First-principles data

* methylated amorphous SiO$_2$ with 2.8 Si-CH$_3$/nm² and 1.4 OH/nm² (model of SiOCH), reaction O-H* + HfCp2Me2 → O-Hf(C5H5)Me2* + CpH (HfCp2Me2 = bis(cyclopentadienyl)dimethylhafnium), at a gas pressure of 10 Pa, in a 1.45 nm² simulation cell: transition-state theory on ωB97M-V//r2SCAN+rVV10 (remark: r2SCAN+rVV10 missed its lab check on sticking probabilities; one patch of a glass that a learned potential made; the slab may have a lower form; with estimated vibrations) log10 of the rate constant from the adsorbed state in s⁻¹ at 250 °C -1.0
* bare W(110) surface, reaction Ti(NMe2)4 → Ti(NMe2)3* + NMe2* (Ti(NMe2)4 = tetrakis(dimethylamido)titanium), at a gas pressure of 10 Pa, in a 1.13 nm² simulation cell: transition-state theory on rev-vdW-DF2//r2SCAN+rVV10 (remark: this method missed its lab check on sticking probabilities; with estimated vibrations) log10 of the rate constant from the adsorbed state in s⁻¹ at 250 °C 8.0
* amorphous Si3N4 with 4.3 NH2 and 4.3 NH per nm², reaction [C2H3O2]* + Hf(NEtMe)4 → NEtMe* + [C2H3O2]Hf(NEtMe)3 (Hf(NEtMe)4 = tetrakis(ethylmethylamido)hafnium) at a full inhibitor layer of acetic acid (bound by AcOH + NH2* → C2H3O2* + NH3; 4.3 per nm²), 1.16 nm² cell, gas at 10 Pa: transition-state theory on HSE06-D3(BJ)//r2SCAN+rVV10 (remark: not checked against measurements; crowded by its periodic images; from a constrained structure, not a true saddle; its edge-sharing tetrahedra may be unusually reactive; one patch of a glass that a learned potential made; the slab has a lower form; with estimated vibrations) log10 of the rate constant from the adsorbed state in s⁻¹ at 250 °C -18.9
* amorphous HfO2 with 6.7 OH per nm², reaction O-H* + Hf(MeCp)2Me2 → O-Hf(MeCp)2Me* + CH4 (Hf(MeCp)2Me2 = dimethylbis(methylcyclopentadienyl)hafnium) at a full inhibitor layer of butanethiol (bound by BuSH + OH* → C4H9S* + H2O; 3.3 per nm²), 1.19 nm² cell, gas at 10 Pa: transition-state theory on rev-vdW-DF2//r2SCAN+rVV10 (remark: not checked against measurements; a surface atom is drawn up, over an unknown barrier; an unconfirmed saddle; one patch of a glass that a learned potential made; with estimated vibrations) log10 of the rate constant from the adsorbed state in s⁻¹ at 250 °C -8.8
* bare Ru(0001) surface, reaction HfCp(NMe2)3 → Hf(C5H5)(NMe2)2* + NMe2* (HfCp(NMe2)3 = (cyclopentadienyl)tris(dimethylamido)hafnium) at a full inhibitor layer of (dimethylamino)trimethylsilane (bound by SiMe3(NMe2) → SiC5H14N* + ½ H2; 1.9 per nm²), at a gas pressure of 10 Pa, in a 1.57 nm² simulation cell: transition-state theory on rev-vdW-DF2//r2SCAN+rVV10 (remark: not checked against measurements; from a constrained structure, not a true saddle; the inhibitors move aside, over an unknown barrier; with estimated vibrations) log10 of the rate constant from the adsorbed state in s⁻¹ at 250 °C -7.3
* amorphous Al$_2$O$_3$ surface bearing 7.2 OH groups per nm², reaction Hthd → thd* + H* (by O-H scission; Hthd = 2,2,6,6-tetramethyl-3,5-heptanedione (enol)), at a gas pressure of 10 Pa, in a 2.22 nm² simulation cell: transition-state theory on ωB97M-V//r2SCAN+rVV10 (remark: r2SCAN+rVV10 missed its lab check on sticking probabilities; one patch of a glass that a learned potential made; the slab has a lower form; with estimated vibrations) log10 of the rate constant from the adsorbed state in s⁻¹ at 250 °C 2.9